We ran ωB97M-V//r2SCAN+rVV10 on HCOOH on an a-HfO2 surface with an OH density of 6.7 nm⁻² (intact molecule, surface coverage 0.84 nm^-2) (remark: not checked against measurements; one small patch, and a learned potential made the glass; at best metastable, as a reacted form is lower in r2SCAN+rVV10) and found that its adsorption energy (negative if bound) is -1.19 eV.

We ran rev-vdW-DF2 on adsorbed atomic Cl on Al-terminated Al3Ti(110) (remark: this method missed its lab check) and found that its adsorption energy (negative if bound) is -3.70 eV and its formation energy (against HCl(g) and H2(g)) is -1.42 eV.